DFT results

neutral Na atom interacting with a neutral Zr atom in vacuum, lowest electronic state found, relative to the separated-atom limit by scalar-relativistic CCSD(T) (remark: not checked against measurements; less sure, as one determinant describes the pair poorly) => interatomic potential energy U(r) at r = 1.8 Å 4.338 eV, interatomic potential energy U(r) at r = 2 Å 2.216 eV, interatomic potential energy U(r) at r = 2.2 Å 1.072 eV, interatomic potential energy U(r) at r = 2.4 Å 0.404 eV, interatomic potential energy U(r) at r = 2.6 Å 0.027 eV, interatomic potential energy U(r) at r = 2.8 Å -0.152 eV